{"compound": "trigonal Ca2GeSe3", "space_group": "P-3m1", "method": "PET-OMAD-S (machine-learned potential)", "shear modulus (VRH average) [GPa]": 33.42, "Hill-averaged Young's modulus [GPa]": 82.59, "elastic stiffness constant C11 [GPa]": 92.11, "elastic stiffness constant C12 [GPa]": 24.88, "elastic stiffness constant C13 [GPa]": 37.00, "elastic stiffness constant C33 [GPa]": 87.07}
{"compound": "monoclinic Na5KO2S", "space_group": "Cm", "method": "DFT (r2SCAN)", "shear modulus (VRH average) [GPa]": 13.54, "Hill-averaged Young's modulus [GPa]": 34.82, "highest Γ-point phonon frequency of the simulation cell [cm^-1]": 401.5, "formation energy referenced to the P-31m phases of K6O2S and Na6O2S [meV/atom]": -4.113, "Hill-averaged Poisson ratio": 0.286, "longitudinal acoustic velocity (polycrystalline average) [km s⁻¹]": 4.909}
{"compound": "In2Ga5As7", "space_group": "R3m", "method": "PET-OMAD-S (machine-learned potential)", "shear modulus (VRH average) [GPa]": 31.06, "Hill-averaged Young's modulus [GPa]": 79.33, "elastic stiffness constant C11 [GPa]": 105.5, "elastic stiffness constant C12 [GPa]": 37.56, "elastic stiffness constant C13 [GPa]": 32.03, "elastic stiffness constant C33 [GPa]": 119.9}
{"compound": "In7N2P4As", "space_group": "R3m", "method": "DFT-PBEsol", "shear modulus (VRH average) [GPa]": 29.15, "Hill-averaged Young's modulus [GPa]": 77.14, "elastic stiffness constant C11 [GPa]": 112.7, "elastic stiffness constant C12 [GPa]": 51.22, "elastic stiffness constant C13 [GPa]": 46.93, "elastic stiffness constant C33 [GPa]": 141.8}
{"compound": "tetragonal Nb3Ti", "space_group": "P4/nmm", "method": "PET-MAD-S 1.6 (machine-learned potential)", "shear modulus (VRH average) [GPa]": 12.82, "Hill-averaged Young's modulus [GPa]": 37.03, "elastic stiffness constant C11 [GPa]": 137.0, "elastic stiffness constant C12 [GPa]": 103.9, "elastic stiffness constant C13 [GPa]": 96.59, "elastic stiffness constant C33 [GPa]": 136.2, "observed": "Ti0.25Nb0.75 (alloy, Im-3m): Young's modulus 104 GPa (298 K, dynamic impact)"}
{"compound": "rhombohedral Au3Na2KSb2", "space_group": "R-3m", "method": "DFT-PBEsol", "shear modulus (VRH average) [GPa]": 15.97, "Hill-averaged Young's modulus [GPa]": 40.73, "elastic stiffness constant C11 [GPa]": 52.56, "elastic stiffness constant C12 [GPa]": 24.15, "elastic stiffness constant C13 [GPa]": 18.53, "elastic stiffness constant C33 [GPa]": 45.96}
{"compound": "HfMoGe4", "space_group": "C2/m", "method": "PET-OMat-S (machine-learned potential)", "shear modulus (VRH average) [GPa]": 88.95, "Hill-averaged Young's modulus [GPa]": 215.5, "Hill-averaged Poisson ratio": 0.211, "longitudinal acoustic velocity (polycrystalline average) [km s⁻¹]": 5.094, "shear sound speed (polycrystalline) [km s⁻¹]": 3.082, "ΘD (elastic) [K]": 396.8}
{"compound": "rhombohedral TlSr2RbI6", "space_group": "R3", "method": "PET-OMAD-S+D3(BJ) (machine-learned potential)", "shear modulus (VRH average) [GPa]": 3.57, "Hill-averaged Young's modulus [GPa]": 10.02, "elastic stiffness constant C11 [GPa]": 25.08, "elastic stiffness constant C12 [GPa]": 20.79, "elastic stiffness constant C13 [GPa]": 13.28, "elastic stiffness constant C33 [GPa]": 17.41}
{"compound": "rhombohedral Au4CuY", "space_group": "R3m", "method": "PET-MAD-S 1.6 (machine-learned potential)", "shear modulus (VRH average) [GPa]": 29.37, "Hill-averaged Young's modulus [GPa]": 81.37, "elastic stiffness constant C11 [GPa]": 154.2, "elastic stiffness constant C12 [GPa]": 95.58, "elastic stiffness constant C13 [GPa]": 98.72, "elastic stiffness constant C33 [GPa]": 171.0}
{"compound": "orthorhombic Ta2TiGe6", "space_group": "C222", "method": "SevenNet-0 (machine-learned potential)", "shear modulus (VRH average) [GPa]": 54.11, "Hill-averaged Young's modulus [GPa]": 143.9, "Hill-averaged Poisson ratio": 0.329, "longitudinal acoustic velocity (polycrystalline average) [km s⁻¹]": 4.714, "shear sound speed (polycrystalline) [km s⁻¹]": 2.378, "ΘD (elastic) [K]": 313.1}
{"compound": "MgRuO4", "space_group": "Pnc2", "method": "SevenNet-0 (machine-learned potential)", "shear modulus (VRH average) [GPa]": 48.40, "Hill-averaged Young's modulus [GPa]": 125.8, "Hill-averaged Poisson ratio": 0.300, "longitudinal acoustic velocity (polycrystalline average) [km s⁻¹]": 5.973, "shear sound speed (polycrystalline) [km s⁻¹]": 3.195, "ΘD (elastic) [K]": 476.9}
{"compound": "NbCoNiSi2", "space_group": "I-4m2", "method": "hybrid DFT (HSE06)", "remark": "doubtful", "shear modulus (VRH average) [GPa]": 96.79, "Hill-averaged Young's modulus [GPa]": 249.2, "elastic stiffness constant C11 [GPa]": 300.1, "elastic stiffness constant C12 [GPa]": 129.8, "elastic stiffness constant C13 [GPa]": 146.2, "elastic stiffness constant C33 [GPa]": 311.7}
{"compound": "orthorhombic AlGa2P2N", "space_group": "Imm2", "method": "MACE-MPA-0 (machine-learned potential)", "shear modulus (VRH average) [GPa]": 49.28, "Hill-averaged Young's modulus [GPa]": 126.2, "Hill-averaged Poisson ratio": 0.280, "empirically estimated Vickers hardness [GPa]": 7.442, "longitudinal acoustic velocity (polycrystalline average) [km s⁻¹]": 6.386, "shear sound speed (polycrystalline) [km s⁻¹]": 3.529}
{"compound": "hexagonal CdRbP", "space_group": "P6_3/mmc", "method": "PET-OMat-S (machine-learned potential)", "shear modulus (VRH average) [GPa]": 18.34, "Hill-averaged Young's modulus [GPa]": 44.90, "elastic stiffness constant C11 [GPa]": 77.29, "elastic stiffness constant C12 [GPa]": 24.20, "elastic stiffness constant C13 [GPa]": 7.49, "elastic stiffness constant C33 [GPa]": 35.28}
{"compound": "orthorhombic ZnPbSn2SeTe3", "space_group": "Amm2", "method": "PET-MAD-S 1.6 (machine-learned potential)", "shear modulus (VRH average) [GPa]": 12.93, "Hill-averaged Young's modulus [GPa]": 33.26, "highest Γ-point phonon frequency of the simulation cell [cm^-1]": 153.6, "formation energy referenced to the Amm2 phases of Pb3ZnSeTe3 and Sn3ZnSeTe3 [meV/atom]": -2.083, "Hill-averaged Poisson ratio": 0.286, "longitudinal acoustic velocity (polycrystalline average) [km s⁻¹]": 2.615}
{"compound": "trigonal Sn2HfBa3O9", "space_group": "P-3m1", "method": "PET-MAD-S 1.6 (machine-learned potential)", "shear modulus (VRH average) [GPa]": 103.9, "Hill-averaged Young's modulus [GPa]": 255.5, "elastic stiffness constant C11 [GPa]": 293.7, "elastic stiffness constant C12 [GPa]": 86.85, "elastic stiffness constant C13 [GPa]": 91.33, "elastic stiffness constant C33 [GPa]": 289.1}